First-principles data

The band of the S-H stretch of SH bonded to Hf (one mode per cell) at the reacting site after the step O-Hf(OMe)3* + H2S → O-Hf(OMe)2(SH)* + MeOH (earlier: Hf(OMe)4 monomer binds at O-H and loses OMe as MeOH) on α-cristobalite SiO2(101) slab bearing 4.9 single silanols (≡Si-OH) per square nanometer of surface (1.6 nm² per periodic cell) was studied in r2SCAN+rVV10 (remark: the product may have lower forms), where its mean length of the stretching bonds equals 1.341 Å and its Cartesian force constant between the bond's two atoms (along the bond) equals 25.6 eV/Å².